Simulation summary

YZr3N4 (space group No. 65), neutral vacant Zr site (site 1 of 2), 32 atoms per supercell / r2SCAN / D(E) averaged from about 0.4 eV below to about 0.4 eV above E_F: 0.224 states/eV per atom
Y2Pt3CuGe4 (space group P-4m2), neutral Pt vacancy (4-fold site), 30-atom cell / optB88-vdW / D(E) averaged from about 0.4 eV below to about 0.4 eV above E_F: 0.434 states/eV per atom
Y3CuAl3 (space group No. 2), Ge-for-Al substitution (next to 2 Al), 1 in every 12 substituted / r²SCAN+SOC / D(E) averaged from about 0.4 eV below to about 0.4 eV above E_F: 0.701 states/eV per atom
MnWO4 (space group P2/c), neutral O vacancy (next to 1 Mn and 2 W), 24-atom cell / PBEsol / total magnetization of the cell: 20 Bohr magnetons / largest local spin magnetic moment μ_spin: 4.318 Bohr magnetons
Li4HfTi3Rh4Pb4 (space group No. 215) / PBEsol / average volume per atom: 16.0 A^3/atom
Sn3GeO4 (space group No. 1) / SevenNet-0 (machine-learned potential) (remark: doubtful: it includes the strain energy of another functional's geometry) / GeO–SnO mixing energy (Pca21 endmembers as reference): -7.919 meV per atom
Ca2Pd4SnGe3 (space group No. 21), Ga-for-Ge substitution (4-fold site), 1 in every 9 substituted / r²SCAN+SOC / D(E) averaged from about 0.4 eV below to about 0.4 eV above E_F: 0.438 states/eV per atom
OsSbTe (space group P21/c), Ru substituting for Os, 1 in 16 / HISS / calculated maximum gap around the Fermi energy: 1.790 eV / calculated HOMO-LUMO gap: 1.790 eV
Ag2AlGaTe4 (space group No. 82) / PBEsol / average volume per atom: 29.9 A^3/atom
PdNi4Cu4 (space group No. 139) / HISS / calculated band gap: 0.00 eV
YAu2Al4Si (space group No. 129) / PBEsol / D(E) averaged from about 0.4 eV below to about 0.4 eV above E_F: 0.232 states/eV per atom
MgMnC2O6 (space group No. 148), Fe-for-Mn substitution, 1 in every 4 substituted / r²SCAN+rVV10 (remark: doubtful: the run may have ended in a false, metastable or unconverged electronic or spin state) / substitution energy: 1.94 eV
NbWMo2 (space group No. 71) / PBEsol / D(E) averaged from about 0.2 eV below to about 0.2 eV above E_F: 0.451 states/eV per atom / mean carrier speed at the Fermi energy: 7.656 10⁵ m/s / shear modulus (VRH average): 117.3 GPa / E_VRH: 306.7 GPa / isotropic Poisson ratio (VRH): 0.307 / longitudinal sound speed in the polycrystalline material: 5.868 km/s
sinoite (disilicon dinitride oxide), Ru-for-Si substitution, 6.25% Ru substitution / HSE06 / unit-cell edge length a: 8.992 angstrom / b lattice parameter: 5.516 angstrom / lattice constant c: 4.873 angstrom / average of the 4 shortest interatomic distances from the doping site: 1.894 angstrom / per-atom volume change ΔV/V_0: 1.652 %
(101)-oriented Ag7Cu3 surface (space group No. 123), 8.5 Å thick film / HISS / calculated band gap: 0.00 eV
InGaAlN3 (space group No. 9), Si-for-N substitution (next to 1 Al, 2 Ga and 1 In), 16.7% Si substitution / LDA (remark: doubtful) / total magnetization of the cell: 0.358 Bohr magnetons / largest local spin magnetic moment μ_spin: 0.184 Bohr magnetons
yuanjiangite (AuSn), Bi-for-Au substitution, 1 in every 16 substituted / PBEsol / substitution energy: 1.44 eV
(010)-oriented FeAuSb4 surface (space group No. 14), 6.4 Å thick film / PBEsol / work function: 4.63 eV
VCo3 (space group No. 221), Au-for-vanadium substitution, 1 in every 8 substituted / rMS-RPBEl / D(E) averaged from about 0.4 eV below to about 0.4 eV above E_F: 0.979 states/eV per atom
Pt2Pd3Zn2, film, in (100) orientation,, around 13 Å in thickness, indices relative to the ordered structure's axes / HSE06 / calculated band gap: 0.00 eV
Ta2V6Pd (space group Immm) / vdW-DF2 / D(E) averaged from about 0.4 eV below to about 0.4 eV above E_F: 1.069 states/eV per atom
Ta2NbGe2 (space group P4/mbm), (100) surface, 10.2 Å film / r2SCAN / mean NN distance: 2.617 angstrom / film thickness measured between the outermost atomic centers: 8.959 angstrom / shortest interatomic contact: 2.572 angstrom
CuAlTeS (space group P-4) / r2SCAN / average volume per atom: 22.6 A^3/atom
NiCu7Zn4 (space group P-1), Fe substituting for Cu (next to 7 Cu, 2 Ni and 3 Zn), 1 in 14 / SevenNet-0 (machine-learned potential) / substitution energy: 0.38 eV
EuAl2Ge2 (space group No. 164), neutral Al on the Ge site, 30 atoms per supercell / PBEsol / D(E) averaged from about 0.4 eV below to about 0.4 eV above E_F: 1.405 states/eV per atom / spin polarisation of the electronic states near the Fermi level: 87.38 % / total magnetization of the cell: 40.81 Bohr magnetons / largest local spin magnetic moment μ_spin: 6.710 Bohr magnetons
(001)-oriented WCr surface (space group No. 74), 17.0 Å thick film / LDA / D(E) averaged from about 0.2 eV below to about 0.2 eV above E_F: 0.770 states/eV per atom
(010)-oriented Cu2CdSiSe3Te surface (space group No. 8), 12.3 Å thick film / rev-vdW-DF2 / CBM depth below vacuum: 4.52 eV
(110)-oriented Cs2KRhCl6 surface (space group No. 225), 14.9 Å thick film / r2SCAN / CBM depth below vacuum: 4.00 eV
TiZn3 (space group No. 194) / PET-OMAD-S (machine-learned potential) / ΔH_f: -0.24 eV per atom
BaLa2RuO6 (space group No. 148), Lu-for-La substitution, 1 in every 8 substituted / HISS (remark: doubtful) / calculated maximum gap around the Fermi energy: 3.172 eV
Ca3GaN (space group No. 221), neutral vacant N site, 35-atom simulation cell, with respect to the elemental phases / HSE06 (remark: doubtful: it includes the strain energy of another functional's geometry) / defect formation energy: 1.27 eV
(110)-oriented Y5RhAu4 surface (space group No. 123), 9.9 Å thick film / LDA (remark: doubtful) / D(E) averaged from about 0.2 eV below to about 0.2 eV above E_F: 0.754 states/eV per atom